Computed values

(110) surface of molybdenum with a 2×1 superstructure of oxygen in threefold hollows at half-monolayer coverage, surface Mo atom (bonded to 2 O and 10 Mo, and to C of the adsorbate; 1.1 Å below the adsorbate-free surface's top heavy atom) beside intact adsorbed (benzene)(1,3-cyclohexadiene)ruthenium, surface coverage 0.89 nm⁻² / r2SCAN ΔSCF on r2SCAN+rVV10 geometries (remark: its lab check passed, but had no case like this; partly dissociated, with a bond stretched by over 18%; at best metastable, as a reacted form is lower) / Mo 3d5/2 XPS peak position on a Fermi-referenced binding-energy scale calibrated with one measured line: 228.36 eV / XPS chemical shift of Mo 3d5/2 from the substrate component: 0.46 eV / Mo 3d5/2 CLS in the initial-state approximation, relative to the substrate peak: 0.52 eV / core-hole screening contribution to the Mo 3d5/2 BE shift relative to the substrate signal: -0.06 eV